crystal, space group, system, functional, remark, result
monoclinic HfO2, "P2_1/c, No. 14", "Zr–C complex (Zr_Hf–C_O), charge +3, spin 1/2, on the O site with 3 Hf at a mean 2.08 Å, about C1 symmetry, nucleus: Hf with 6 O at 2.03 to 2.28 Å and 1 C at 2.45 Å, 2.45 Å from the atom with the most spin", DD-PBE0 on HSE06 geometries, -, site spin magnetisation (Voronoi-cell integration) 0.050 electrons
zinc-blende GaAs, -, "Sn on the As site (Sn_As), charge 0, spin 1/2, about C1 symmetry, nucleus: Sn with 4 Ga at 2.54 to 2.65 Å, part of the defect and with the most spin", HSE06, probably depends on the cell's size; sensitive to the k-mesh, site spin magnetisation (Voronoi-cell integration) 0.209 electrons; site-projected net spin of p character (PAW sphere) 0.141 electrons; d contribution to the site's PAW-sphere spin magnetisation 0.005 electrons
3C-SiC, -, "Ga on the Si site (Ga_Si), 3C polytype, charge 0, spin 1/2, about C3v symmetry, nucleus: Si with 4 C at 1.88 to 1.89 Å, 3.47 Å from the atom with the most spin, mean of 3 alike", r²SCAN on HSE06 geometries, -, site spin magnetisation (Voronoi-cell integration) -0.001 electrons
alpha-quartz SiO2, "P3_221, No. 154", "Cu–Hf complex (Cu_i–Hf_Si), charge 0, spin 1/2, about C1 symmetry, nucleus: Si with 4 O at 1.59 to 1.62 Å, 4.72 Å from the atom with the most spin", r²SCAN on HSE06 geometries, this charge is never the stable one, site spin magnetisation (Voronoi-cell integration) 0.002 electrons
hexagonal La2O3, P-3m1, "Ge on La's site next to interstitial O, charge +2, spin 1/2, about C1 symmetry, nucleus: La with 8 O at 2.31 to 3.20 Å, 2.58 Å from the atom with the most spin", HSE06, -, site spin magnetisation (Voronoi-cell integration) -0.002 electrons; d contribution to the site's PAW-sphere spin magnetisation -0.002 electrons
wurtzite GaN, P63mc, "Ca on Ga's site next to Fe on Ga's site, charge 0, spin 2, about Cs symmetry, nucleus: Ga with 4 N at 1.92 to 1.96 Å, 3.25 Å from the atom with the most spin, mean of 2 alike", PBEsol on HSE06 geometries, -, site spin magnetisation (Voronoi-cell integration) 0.022 electrons
monoclinic ZrO2, "P2_1/c, No. 14", "Si–Nb complex (Si_Zr–Nb_Zr), charge -1, spin 1, about C1 symmetry, nucleus: Nb with 7 O at 2.15 to 2.30 Å, part of the defect and with the most spin", r²SCAN on HSE06 geometries, -, site spin magnetisation (Voronoi-cell integration) 1.431 electrons
tetragonal SrTiO3, "I4/mcm, No. 140", "Cr on the Ti site (Cr_Ti), charge 0, spin 1, about C1 symmetry, nucleus: Ti with 6 O at 1.87 to 2.06 Å, 3.86 Å from the atom with the most spin, mean of 2 alike", DD-PBE0 on HSE06 geometries, some of the distortion may be the host's own, site spin magnetisation (Voronoi-cell integration) 0.005 electrons
diamond-cubic Ge, -, "H–Sn complex (H_i–Sn_Ge), at the measured lattice, charge 0, spin 1/2, about C3v symmetry, nucleus: Ge with 3 Ge at 2.43 to 2.45 Å and 1 Sn at 2.60 Å, 2.6 Å from the atom with the most spin, mean of 3 alike", PBEsol on HSE06 geometries, this charge is never the stable one; not a gapped ground state in this method; sensitive to the k-mesh, site spin magnetisation (Voronoi-cell integration) 0.016 electrons
3C-GaP, -, "Os on the Ga site (Os_Ga), charge 0, spin 1/2, about C3v symmetry, nucleus: P with 4 Ga at 2.36 Å, 6.0 Å from the atom with the most spin, mean of 3 alike", PBEsol on HSE06 geometries, -, site spin magnetisation (Voronoi-cell integration) 0.021 electrons
hafnon (HfSiO4), -, "Ti–Al complex (Ti_Hf–Al_Si), charge 0, spin 1/2, about Cs symmetry, nucleus: Hf with 8 O at 2.10 to 2.41 Å, 2.41 Å from the atom with the most spin", DD-PBE0 on HSE06 geometries, -, site spin magnetisation (Voronoi-cell integration) -0.008 electrons
theta-Al2O3, C2/m, "vacancy of O next to interstitial H, charge 0, spin 1/2, on the O site with 3 Al at a mean 1.79 Å, about Cs symmetry, nucleus: Al with 1 H at 1.72 Å and 5 O at 1.85 to 2.01 Å, 3.37 Å from the atom with the most spin", PBEsol on HSE06 geometries, this charge is never the stable one, site spin magnetisation (Voronoi-cell integration) 0.058 electrons
ordered Hf0.5Zr0.5O2, "Pc, No. 7", "Ta–Sc complex (Ta_Hf–Sc_Hf), polar orthorhombic phase, Hf and Zr in alternate (001) planes, charge -1, spin 1/2, about C1 symmetry, nucleus: Ta with 7 O at 2.04 to 2.28 Å, part of the defect and with the most spin", r²SCAN on HSE06 geometries, -, site spin magnetisation (Voronoi-cell integration) 0.642 electrons
C, Fd-3m, "As on C's site next to Mg on C's site, charge 0, spin 1/2, about C3v symmetry, nucleus: C with 4 C at 1.54 to 1.57 Å, 3.4 Å from the atom with the most spin, mean of 3 alike", r²SCAN on HSE06 geometries, -, site spin magnetisation (Voronoi-cell integration) 0.007 electrons
beta-Si3N4, P63/m, "P on Si's site next to Ti on Si's site, charge -2, spin 1/2, about C1 symmetry, nucleus: Si with 4 N at 1.68 to 1.75 Å, 3.1 Å from the atom with the most spin, the lower in isotropic coupling's size of 2 such", r²SCAN on HSE06 geometries, -, site spin magnetisation (Voronoi-cell integration) 0.015 electrons
wurtzite AlN, -, "Ti on the Al site (Ti_Al), charge -1, spin 1, about C3v symmetry, nucleus: Ti with 4 N at 2.07 to 2.22 Å, part of the defect and with the most spin", r²SCAN on HSE06 geometries, -, site spin magnetisation (Voronoi-cell integration) 1.548 electrons
Si-I, -, "Sn–Pt complex (Sn_Si–Pt_Si), charge -1, spin 1/2, about C1 symmetry, nucleus: Si with 4 Si at 2.35 to 2.37 Å, 3.86 Å from the atom with the most spin", DD-PBE0 on HSE06 geometries, sensitive to the k-mesh, site spin magnetisation (Voronoi-cell integration) 0.037 electrons
bixbyite Y2O3, -, "Zn on the Y site (Zn_Y), charge +1, spin 1, on the Y site with 6 O at a mean 2.28 Å, about C2 symmetry, nucleus: Y with 6 O at 2.21 to 2.34 Å, 2.34 Å from the atom with the most spin, mean of 2 alike", HSE06, "a lower, rearranged state exists", site spin magnetisation (Voronoi-cell integration) -0.007 electrons; s-orbital spin population in the atom's PAW sphere -0.001 electrons; site-projected net spin of p character (PAW sphere) -0.004 electrons; d contribution to the site's PAW-sphere spin magnetisation -0.008 electrons
monoclinic Ga2O3, -, "Si–Mg complex (Si_Ga–Mg_Ga), charge +1, spin 1/2, on the Ga site with 4 O at a mean 1.84 Å and the Ga site with 6 O at a mean 2.00 Å, about C1 symmetry, nucleus: Ga with 4 O at 1.83 to 1.87 Å, 4.36 Å from the atom with the most spin", r²SCAN on HSE06 geometries, -, site spin magnetisation (Voronoi-cell integration) 0.001 electrons